Relaxed structures from a DFT study of an adlayer of NO on Al-terminated D023-ZrAl3(110)

They can include metastable forms and reference structures, such as a clean host or a free molecule. Learned potentials proposed many of the starting structures, and made any amorphous part.

A slab (Al66N10O10Zr18), relaxed in rev-vdW-DF2 with the first 48 atoms held:
104
Lattice="12.1265 0 0 -0.2084 12.1247 0 0 0 25" pbc="T T F"
Al 6.063 0 6
Al 0.993 1.01 6
Al 8.05 2.021 6
Al 2.979 3.031 6
Al 10.036 4.042 6
Al 4.966 5.052 6
Al -0.104 6.062 6
Al 6.952 7.073 6
Al 1.882 8.083 6
Al 8.938 9.094 6
Al 3.869 10.104 6
Al 10.925 11.114 6
Al 3.529 0.505 7.417
Zr 10.662 1.439 7.417
Zr 5.437 2.602 7.417
Al 0.444 3.537 7.417
Al 7.502 4.546 7.417
Zr 2.508 5.481 7.417
Zr 9.41 6.644 7.417
Al 4.416 7.579 7.417
Al 11.474 8.588 7.417
Zr 6.481 9.523 7.417
Zr 1.256 10.685 7.417
Al 8.389 11.62 7.417
Al 6.063 0 8.834
Al 0.993 1.01 8.834
Al 8.05 2.021 8.834
Al 2.979 3.031 8.834
Al 10.036 4.042 8.834
Al 4.966 5.052 8.834
Al -0.104 6.062 8.834
Al 6.952 7.073 8.834
Al 1.882 8.083 8.834
Al 8.938 9.094 8.834
Al 3.869 10.104 8.834
Al 10.925 11.114 8.834
Zr 3.451 0.581 10.25
Al 10.584 1.516 10.25
Al 5.515 2.525 10.25
Zr 0.522 3.46 10.25
Zr 7.423 4.623 10.25
Al 2.43 5.558 10.25
Al 9.488 6.567 10.25
Zr 4.495 7.502 10.25
Zr 11.396 8.665 10.25
Al 6.403 9.599 10.25
Al 1.334 10.608 10.25
Zr 8.467 11.543 10.25
Al 10.033 3.987 11.544
Al -0.093 6.07 11.484
Al 1.926 8.2 11.541
Al 8.101 2.106 11.704
Al 2.967 3.103 11.716
Al 4.883 5.136 11.736
Al 8.835 9.077 11.682
Al 4.018 10.127 11.736
Al 6.058 0.103 11.766
Al 6.995 7.071 11.826
Al 1.033 1.041 11.856
Al 10.903 11.039 11.854
Al 8.448 11.73 12.879
Zr 5.45 2.684 12.96
Al 0.288 3.803 13.041
Zr 9.6 6.576 13.071
Al 4.793 7.864 13.067
Zr 1.292 10.546 13.115
Al 3.485 0.589 13.182
Al 7.393 4.646 13.153
Zr 10.717 1.521 13.25
N -0.095 5.801 13.426
N 1.536 8.416 13.473
N 4.836 9.703 13.479
N 5.402 0.637 13.587
Zr 2.224 6.125 13.57
Al -0.098 7.657 14.125
Al 9.903 9.169 14.055
N 8.833 5.001 14.382
O 1.594 4.097 14.523
Al 3.21 3.2 14.589
N 3.781 7.26 14.572
Zr 6.561 9.863 14.627
Al 1.149 0.893 14.728
N 8.065 11.35 14.692
Al 5.331 4.916 14.777
Al 10.109 3.706 14.861
N 2.928 1.405 15.037
Al 7 6.994 15.001
Al 3.801 10.71 14.955
O 3.762 5.888 15.076
O 8.747 6.302 15.097
O 0.761 11.298 15.144
O 8.686 10.093 15.245
Al 11.163 10.937 15.216
Al 8.71 1.085 15.258
Al 2.544 8.555 15.263
N 10.579 0.5 15.38
O 11.645 1.528 15.373
Al 0.126 5.097 15.418
Al 5.72 0.618 15.455
N 0.938 6.772 15.466
O 3.849 0.552 15.839
O 7.146 1.462 15.946
O 5.415 10.95 15.872
O 1.531 7.674 16.431

A slab (Al66N10O10Zr18), relaxed in rev-vdW-DF2 with the first 48 atoms held:
104
Lattice="12.1265 0 0 -0.2084 12.1247 0 0 0 25" pbc="T T F"
Al 6.063 0 6
Al 0.993 1.01 6
Al 8.05 2.021 6
Al 2.979 3.031 6
Al 10.036 4.042 6
Al 4.966 5.052 6
Al -0.104 6.062 6
Al 6.952 7.073 6
Al 1.882 8.083 6
Al 8.938 9.094 6
Al 3.869 10.104 6
Al 10.925 11.114 6
Al 3.529 0.505 7.417
Zr 10.662 1.439 7.417
Zr 5.437 2.602 7.417
Al 0.444 3.537 7.417
Al 7.502 4.546 7.417
Zr 2.508 5.481 7.417
Zr 9.41 6.644 7.417
Al 4.416 7.579 7.417
Al 11.474 8.588 7.417
Zr 6.481 9.523 7.417
Zr 1.256 10.685 7.417
Al 8.389 11.62 7.417
Al 6.063 0 8.834
Al 0.993 1.01 8.834
Al 8.05 2.021 8.834
Al 2.979 3.031 8.834
Al 10.036 4.042 8.834
Al 4.966 5.052 8.834
Al -0.104 6.062 8.834
Al 6.952 7.073 8.834
Al 1.882 8.083 8.834
Al 8.938 9.094 8.834
Al 3.869 10.104 8.834
Al 10.925 11.114 8.834
Zr 3.451 0.581 10.25
Al 10.584 1.516 10.25
Al 5.515 2.525 10.25
Zr 0.522 3.46 10.25
Zr 7.423 4.623 10.25
Al 2.43 5.558 10.25
Al 9.488 6.567 10.25
Zr 4.495 7.502 10.25
Zr 11.396 8.665 10.25
Al 6.403 9.599 10.25
Al 1.334 10.608 10.25
Zr 8.467 11.543 10.25
Al 1.91 8.14 11.53
Al 6.063 0.036 11.629
Al 10.066 4.012 11.623
Al 11.953 6.03 11.646
Al 1.037 1.033 11.717
Al 8.122 2.054 11.69
Al 2.988 3.164 11.728
Al 4.882 5.095 11.727
Al 6.921 7.12 11.75
Al 8.956 9.1 11.716
Al 3.926 10.141 11.676
Al 10.992 11.054 11.792
Al 8.581 11.638 12.934
Al 3.555 0.731 12.985
Al 4.526 7.84 13.034
Zr 10.784 1.467 13.142
Al 0.481 3.622 13.144
Al 7.174 4.736 13.064
Zr 9.309 6.603 13.102
Zr 1.411 10.732 13.11
Zr 5.553 2.566 13.208
Zr 6.579 9.624 13.22
Zr 2.305 5.815 13.341
Al 11.489 8.409 13.281
N 8.459 4.934 14.399
Al 11.631 5.767 14.443
N 0.732 9.134 14.424
Al 2.898 3.189 14.473
Al 9.952 3.8 14.48
N 3.491 7.276 14.462
N 2.883 11.753 14.455
Al 5.777 12.016 14.463
N 7.071 2.111 14.61
N 7.649 11.666 14.629
Al 1.204 1.249 14.738
Al 6.824 7.137 14.766
Al 8.898 8.94 14.764
Al 10.808 10.848 14.805
Al 3.947 10.202 14.896
Al 8.738 1.286 14.975
Al 5.232 5.08 15.005
O 3.662 5.968 15.044
N 1.101 6.354 15.036
O 8.449 6.202 15.104
O 0.431 10.469 15.057
N 10.507 0.476 15.24
O 5.835 1.516 15.193
O 7.675 10.263 15.161
O 11.617 1.43 15.308
Al 2.216 8.354 15.387
O 2.456 0.296 15.591
N 4.25 3.636 15.813
N 10.173 9.318 16.005
O 1.407 6.992 16.228
O 4.535 2.921 16.798
O 10.928 9.083 16.956

A slab (Al66N11O11Zr18), relaxed in rev-vdW-DF2 with the first 48 atoms held:
106
Lattice="12.1265 0 0 -0.2084 12.1247 0 0 0 25" pbc="T T F"
Al 6.063 0 6
Al 0.993 1.01 6
Al 8.05 2.021 6
Al 2.979 3.031 6
Al 10.036 4.042 6
Al 4.966 5.052 6
Al -0.104 6.062 6
Al 6.952 7.073 6
Al 1.882 8.083 6
Al 8.938 9.094 6
Al 3.869 10.104 6
Al 10.925 11.114 6
Al 3.529 0.505 7.417
Zr 10.662 1.439 7.417
Zr 5.437 2.602 7.417
Al 0.444 3.537 7.417
Al 7.502 4.546 7.417
Zr 2.508 5.481 7.417
Zr 9.41 6.644 7.417
Al 4.416 7.579 7.417
Al 11.474 8.588 7.417
Zr 6.481 9.523 7.417
Zr 1.256 10.685 7.417
Al 8.389 11.62 7.417
Al 6.063 0 8.834
Al 0.993 1.01 8.834
Al 8.05 2.021 8.834
Al 2.979 3.031 8.834
Al 10.036 4.042 8.834
Al 4.966 5.052 8.834
Al -0.104 6.062 8.834
Al 6.952 7.073 8.834
Al 1.882 8.083 8.834
Al 8.938 9.094 8.834
Al 3.869 10.104 8.834
Al 10.925 11.114 8.834
Zr 3.451 0.581 10.25
Al 10.584 1.516 10.25
Al 5.515 2.525 10.25
Zr 0.522 3.46 10.25
Zr 7.423 4.623 10.25
Al 2.43 5.558 10.25
Al 9.488 6.567 10.25
Zr 4.495 7.502 10.25
Zr 11.396 8.665 10.25
Al 6.403 9.599 10.25
Al 1.334 10.608 10.25
Zr 8.467 11.543 10.25
Al 0.974 0.975 11.627
Al 8 2.079 11.618
Al 4.946 5.001 11.623
Al 11.994 6.129 11.64
Al 8.909 9.026 11.649
Al 3.816 10.161 11.576
Al 2.949 3.01 11.747
Al 10.039 4.039 11.705
Al 6.95 7.048 11.727
Al 1.894 8.087 11.668
Al 10.866 11.102 11.712
Al 5.831 12.121 11.74
Al 0.373 3.552 13.01
Al 4.382 7.529 12.987
Al 8.261 11.619 13.018
Al 3.348 0.658 13.121
Al 7.32 4.712 13.142
Zr 1.171 10.759 13.148
Zr 10.626 1.391 13.181
Zr 5.417 2.643 13.165
Zr 2.495 5.42 13.248
Zr 9.427 6.615 13.155
Al 11.312 8.764 13.219
Zr 6.411 9.465 13.224
N 0.052 2.236 14.315
N 4.623 8.863 14.284
N 8.949 0.732 14.361
Al 9.868 4.02 14.439
N 0.786 4.778 14.394
N 4.021 6.3 14.368
Al 1.772 8.281 14.421
N 7.934 10.376 14.422
Al 7.979 2.319 14.466
Al -0.074 6.435 14.524
Al 3.559 10.377 14.483
Al 5.493 12.071 14.546
O 5.806 8.357 14.898
Al 9.026 8.906 14.919
O 2.767 6.833 15.026
Al 10.885 10.839 15.024
O 10.131 0.279 15.085
Al 1.374 1.125 15.051
O 10.992 2.741 15.077
O 2.006 4.317 15.075
O 6.723 10.847 15.101
N 0.61 11.483 15.092
N 5.164 1.63 15.168
O 6.36 2.504 15.239
Al 5.329 5.295 15.238
N 9.375 5.634 15.242
Al 3.318 2.787 15.305
O 10.407 6.692 15.294
Al 7.66 6.356 15.69
N 4.382 4.059 16.325
O 0.036 10.803 16.274
N 8.228 8.02 16.456
O 7.547 8.76 17.207
O 4.954 3.501 17.306

A slab (Al66N11O11Zr18), relaxed in rev-vdW-DF2 with the first 48 atoms held:
106
Lattice="12.1265 0 0 -0.2084 12.1247 0 0 0 25" pbc="T T F"
Al 6.063 0 6
Al 0.993 1.01 6
Al 8.05 2.021 6
Al 2.979 3.031 6
Al 10.036 4.042 6
Al 4.966 5.052 6
Al -0.104 6.062 6
Al 6.952 7.073 6
Al 1.882 8.083 6
Al 8.938 9.094 6
Al 3.869 10.104 6
Al 10.925 11.114 6
Al 3.529 0.505 7.417
Zr 10.662 1.439 7.417
Zr 5.437 2.602 7.417
Al 0.444 3.537 7.417
Al 7.502 4.546 7.417
Zr 2.508 5.481 7.417
Zr 9.41 6.644 7.417
Al 4.416 7.579 7.417
Al 11.474 8.588 7.417
Zr 6.481 9.523 7.417
Zr 1.256 10.685 7.417
Al 8.389 11.62 7.417
Al 6.063 0 8.834
Al 0.993 1.01 8.834
Al 8.05 2.021 8.834
Al 2.979 3.031 8.834
Al 10.036 4.042 8.834
Al 4.966 5.052 8.834
Al -0.104 6.062 8.834
Al 6.952 7.073 8.834
Al 1.882 8.083 8.834
Al 8.938 9.094 8.834
Al 3.869 10.104 8.834
Al 10.925 11.114 8.834
Zr 3.451 0.581 10.25
Al 10.584 1.516 10.25
Al 5.515 2.525 10.25
Zr 0.522 3.46 10.25
Zr 7.423 4.623 10.25
Al 2.43 5.558 10.25
Al 9.488 6.567 10.25
Zr 4.495 7.502 10.25
Zr 11.396 8.665 10.25
Al 6.403 9.599 10.25
Al 1.334 10.608 10.25
Zr 8.467 11.543 10.25
Al 0.043 6.281 11.43
Al 9.939 4.012 11.479
Al 2.11 8.034 11.522
Al 3.912 10.046 11.543
Al 5.853 11.974 11.58
Al 0.927 0.995 11.706
Al 8.027 1.893 11.673
Al 2.873 3.004 11.77
Al 6.954 7.229 11.83
Al 8.938 9.055 11.757
Al 10.833 11.229 11.78
Al 4.896 5.12 11.875
Al 0.177 9.352 12.665
Al 12.041 4.12 13.004
Al 7.548 4.546 12.966
Al 2.648 11.91 12.996
Zr 9.813 6.545 13.128
Al 8.06 11.472 13.061
Zr 2.328 5.766 13.188
Zr 10.597 1.563 13.307
N -0.092 5.99 13.331
Zr 5.161 2.016 13.383
N 8.554 1.187 13.455
O 3.165 2.862 13.546
Al 4.842 7.465 13.481
N 4.355 5.614 13.767
O 6.324 3.669 13.912
N 8.459 5.469 14.384
N 0.562 8.961 14.403
N 3.979 0.386 14.537
N 11.691 3.183 14.573
N 4.266 8.933 14.578
N 8.415 10.423 14.594
Al 0.095 7.2 14.716
Al 2.393 8.601 14.868
Zr 6.506 9.497 14.902
O 10.46 7.494 14.984
N 11.317 0.448 15.11
Al 2.946 1.934 15.121
Al 5.242 4.567 15.128
O 1.865 6.868 15.102
Al 8.007 1.714 15.225
Al 9.29 3.996 15.2
Al 3.856 10.717 15.184
Zr 0.342 10.865 15.155
Al 7.131 6.505 15.263
Al 9.439 8.929 15.295
Al 0.393 1.805 15.508
O 11.036 4.139 15.546
N 4.503 2.821 15.664
Al 9.57 11.607 15.676
Al 5.654 0.709 15.779
O 7.843 8.123 15.802
O 2.277 10.235 15.873
O 5.476 10.992 15.966
O 10.575 10.125 16.063
O 8.665 0.578 16.395
O 4.949 1.974 16.835

A slab (Al66N11O11Zr18), relaxed in rev-vdW-DF2 with the first 48 atoms held:
106
Lattice="12.1265 0 0 -0.2084 12.1247 0 0 0 25" pbc="T T F"
Al 6.063 0 6
Al 0.993 1.01 6
Al 8.05 2.021 6
Al 2.979 3.031 6
Al 10.036 4.042 6
Al 4.966 5.052 6
Al -0.104 6.062 6
Al 6.952 7.073 6
Al 1.882 8.083 6
Al 8.938 9.094 6
Al 3.869 10.104 6
Al 10.925 11.114 6
Al 3.529 0.505 7.417
Zr 10.662 1.439 7.417
Zr 5.437 2.602 7.417
Al 0.444 3.537 7.417
Al 7.502 4.546 7.417
Zr 2.508 5.481 7.417
Zr 9.41 6.644 7.417
Al 4.416 7.579 7.417
Al 11.474 8.588 7.417
Zr 6.481 9.523 7.417
Zr 1.256 10.685 7.417
Al 8.389 11.62 7.417
Al 6.063 0 8.834
Al 0.993 1.01 8.834
Al 8.05 2.021 8.834
Al 2.979 3.031 8.834
Al 10.036 4.042 8.834
Al 4.966 5.052 8.834
Al -0.104 6.062 8.834
Al 6.952 7.073 8.834
Al 1.882 8.083 8.834
Al 8.938 9.094 8.834
Al 3.869 10.104 8.834
Al 10.925 11.114 8.834
Zr 3.451 0.581 10.25
Al 10.584 1.516 10.25
Al 5.515 2.525 10.25
Zr 0.522 3.46 10.25
Zr 7.423 4.623 10.25
Al 2.43 5.558 10.25
Al 9.488 6.567 10.25
Zr 4.495 7.502 10.25
Zr 11.396 8.665 10.25
Al 6.403 9.599 10.25
Al 1.334 10.608 10.25
Zr 8.467 11.543 10.25
Al 4.938 4.847 11.532
Al 10.817 11.042 11.537
Al 9.981 4.008 11.634
Al -0.007 6.115 11.636
Al 7.008 7.137 11.558
Al 3.888 10.046 11.558
Al 5.848 12.032 11.644
Al 7.862 2.128 11.683
Al 3.05 2.964 11.69
Al 8.927 9.101 11.763
Al 1.052 1.098 12.096
Al 2.17 7.913 12.139
Al 3.595 0.245 12.87
Al 11.434 8.536 13.047
N 11.657 11.816 12.955
Zr 10.607 1.448 13.137
Al 7.038 4.604 13.083
Al 4.866 6.979 13.077
Zr 1.295 10.494 13.1
Zr 2.685 5.248 13.173
Zr 6.356 9.403 13.203
Al 8.156 11.481 13.197
Al 0.25 3.701 13.36
Zr 9.17 6.776 13.426
O 7.019 2.778 13.507
O 10.466 3.64 13.527
N 5.084 5.087 13.618
O 11.294 6.761 13.619
N 0.645 1.972 13.797
N 2.085 8.746 13.998
Zr 4.939 2.636 14.25
N 9.033 0.713 14.363
N 0.97 5.061 14.485
N 8.013 5.328 14.472
N 4.96 8.176 14.503
N 3.664 0.932 14.614
Al 9.257 9.445 14.63
Al 11.202 11.279 14.785
Al 1.747 1.067 15.04
Al 3.725 9.479 15.007
Al 4.995 11.902 15.046
O 10.319 0.648 15.15
Al 7.843 2.009 15.077
O 6.277 8.353 15.111
Al 9.328 4.128 15.202
O 2.215 4.77 15.244
N 8.858 7.768 15.205
O 0.808 11.542 15.238
Al 11.759 6.124 15.332
O 6.261 1.185 15.355
Al 7.315 6.823 15.543
Al 5.218 5.263 15.61
Al 1.528 8.456 15.762
N 4.478 3.609 15.943
O 10.543 5.083 15.942
Al 2.685 3.24 16.21
O 0.288 7.431 16.235
O 2.872 9.202 16.51

A slab (Al66N11O11Zr18), relaxed in rev-vdW-DF2 with the first 48 atoms held:
106
Lattice="12.1265 0 0 -0.2084 12.1247 0 0 0 25" pbc="T T F"
Al 6.063 0 6
Al 0.993 1.01 6
Al 8.05 2.021 6
Al 2.979 3.031 6
Al 10.036 4.042 6
Al 4.966 5.052 6
Al -0.104 6.062 6
Al 6.952 7.073 6
Al 1.882 8.083 6
Al 8.938 9.094 6
Al 3.869 10.104 6
Al 10.925 11.114 6
Al 3.529 0.505 7.417
Zr 10.662 1.439 7.417
Zr 5.437 2.602 7.417
Al 0.444 3.537 7.417
Al 7.502 4.546 7.417
Zr 2.508 5.481 7.417
Zr 9.41 6.644 7.417
Al 4.416 7.579 7.417
Al 11.474 8.588 7.417
Zr 6.481 9.523 7.417
Zr 1.256 10.685 7.417
Al 8.389 11.62 7.417
Al 6.063 0 8.834
Al 0.993 1.01 8.834
Al 8.05 2.021 8.834
Al 2.979 3.031 8.834
Al 10.036 4.042 8.834
Al 4.966 5.052 8.834
Al -0.104 6.062 8.834
Al 6.952 7.073 8.834
Al 1.882 8.083 8.834
Al 8.938 9.094 8.834
Al 3.869 10.104 8.834
Al 10.925 11.114 8.834
Zr 3.451 0.581 10.25
Al 10.584 1.516 10.25
Al 5.515 2.525 10.25
Zr 0.522 3.46 10.25
Zr 7.423 4.623 10.25
Al 2.43 5.558 10.25
Al 9.488 6.567 10.25
Zr 4.495 7.502 10.25
Zr 11.396 8.665 10.25
Al 6.403 9.599 10.25
Al 1.334 10.608 10.25
Zr 8.467 11.543 10.25
Al 1.86 8.098 11.528
Al 6.043 0.034 11.583
Al 10.024 3.99 11.587
Al 1.06 1.023 11.746
Al 8.105 2.042 11.685
Al 4.83 5.06 11.662
Al 11.934 6.039 11.652
Al 6.964 7.142 11.664
Al 8.978 9.099 11.746
Al 3.892 10.096 11.681
Al 11.029 11.072 11.723
Al 2.95 3.116 11.815
Al 8.633 11.62 12.883
Al 4.603 7.724 13.026
Al 3.5 0.65 13.112
Al 0.251 3.684 13.096
Zr 9.281 6.597 13.086
Zr 1.343 10.674 13.128
Zr 10.791 1.372 13.156
Al 7.028 4.913 13.152
Al 11.421 8.41 13.177
Zr 6.626 9.696 13.189
Zr 2.298 5.685 13.258
Zr 5.373 2.683 13.542
N 3.196 7.456 14.172
Al 6.118 0.043 14.323
N 8.515 4.845 14.288
Al 9.764 3.512 14.541
N 0.617 9.077 14.455
Al 2.541 3.21 14.648
Al 11.495 5.87 14.607
N 5.646 8.32 14.566
Al 4.186 10.212 14.563
N 2.819 11.49 14.578
N 7.679 11.499 14.574
N 7.021 1.899 14.67
Al 10.763 10.795 14.694
Al 9.071 8.947 14.802
O 3.684 6.221 14.851
Al 1.226 1.119 14.992
Al 8.717 1.11 14.991
N 4.283 3.638 15.102
N 1.093 6.105 15.071
Al 7.125 7.178 15.062
O 7.667 10.141 15.14
O 0.333 10.359 15.139
O 8.603 5.984 15.171
Al 1.774 7.884 15.241
N 10.481 0.364 15.274
O 11.585 1.313 15.324
Al 5.221 5.359 15.254
O 5.809 1.399 15.441
O 2.437 0.019 15.73
N 11.045 4.297 15.67
O 4.813 8.956 15.653
O 4.845 4.036 16.388
O 1.417 6.67 16.432
O 11.886 3.915 16.516

A slab (Al66N12O12Zr18), relaxed in rev-vdW-DF2 with the first 48 atoms held:
108
Lattice="12.1265 0 0 -0.2084 12.1247 0 0 0 25" pbc="T T F"
Al 6.063 0 6
Al 0.993 1.01 6
Al 8.05 2.021 6
Al 2.979 3.031 6
Al 10.036 4.042 6
Al 4.966 5.052 6
Al -0.104 6.062 6
Al 6.952 7.073 6
Al 1.882 8.083 6
Al 8.938 9.094 6
Al 3.869 10.104 6
Al 10.925 11.114 6
Al 3.529 0.505 7.417
Zr 10.662 1.439 7.417
Zr 5.437 2.602 7.417
Al 0.444 3.537 7.417
Al 7.502 4.546 7.417
Zr 2.508 5.481 7.417
Zr 9.41 6.644 7.417
Al 4.416 7.579 7.417
Al 11.474 8.588 7.417
Zr 6.481 9.523 7.417
Zr 1.256 10.685 7.417
Al 8.389 11.62 7.417
Al 6.063 0 8.834
Al 0.993 1.01 8.834
Al 8.05 2.021 8.834
Al 2.979 3.031 8.834
Al 10.036 4.042 8.834
Al 4.966 5.052 8.834
Al -0.104 6.062 8.834
Al 6.952 7.073 8.834
Al 1.882 8.083 8.834
Al 8.938 9.094 8.834
Al 3.869 10.104 8.834
Al 10.925 11.114 8.834
Zr 3.451 0.581 10.25
Al 10.584 1.516 10.25
Al 5.515 2.525 10.25
Zr 0.522 3.46 10.25
Zr 7.423 4.623 10.25
Al 2.43 5.558 10.25
Al 9.488 6.567 10.25
Zr 4.495 7.502 10.25
Zr 11.396 8.665 10.25
Al 6.403 9.599 10.25
Al 1.334 10.608 10.25
Zr 8.467 11.543 10.25
Al 0.966 0.966 11.62
Al 8.002 2.066 11.607
Al 4.938 5.008 11.62
Al 11.975 6.107 11.607
Al 8.911 9.049 11.62
Al 3.821 10.149 11.607
Al 2.952 3.012 11.722
Al 10.023 4.038 11.712
Al 6.925 7.054 11.722
Al 1.869 8.08 11.712
Al 10.897 11.096 11.722
Al 5.842 12.121 11.712
Al 0.337 3.541 12.998
Al 4.31 7.582 12.998
Al 8.283 11.624 12.998
Zr 5.405 2.644 13.128
Zr 9.378 6.685 13.128
Zr 1.224 10.726 13.127
Al 3.322 0.695 13.168
Zr 10.653 1.356 13.239
Al 7.295 4.737 13.169
Zr 2.499 5.397 13.239
Al 11.267 8.779 13.169
Zr 6.472 9.438 13.239
N 8.946 0.727 14.355
N -0.021 2.308 14.392
Al 7.935 2.293 14.422
N 0.792 4.768 14.355
N 3.951 6.349 14.393
Al 11.908 6.335 14.422
N 4.765 8.81 14.356
Al 3.754 10.376 14.422
N 7.925 10.39 14.392
Al 5.76 0.013 14.471
Al 9.732 4.055 14.471
Al 1.579 8.097 14.471
O 10.129 0.287 15.084
Al 1.268 1.155 15.119
N 5.151 1.65 15.147
O 10.923 2.824 15.105
O 1.975 4.329 15.084
Al 5.24 5.198 15.12
N 9.123 5.692 15.147
O 2.768 6.866 15.105
O 5.947 8.37 15.085
Al 9.214 9.241 15.121
N 0.97 9.734 15.146
O 6.741 10.907 15.105
O 6.334 2.548 15.231
Al 3.313 2.796 15.236
O 10.307 6.59 15.23
Al 7.286 6.838 15.236
O 2.153 10.632 15.23
Al 11.259 10.879 15.236
N 0.357 0.012 16.347
N 4.33 4.054 16.348
N 8.304 8.096 16.348
O 4.91 3.519 17.322
O 8.884 7.561 17.321
O 0.729 11.601 17.321
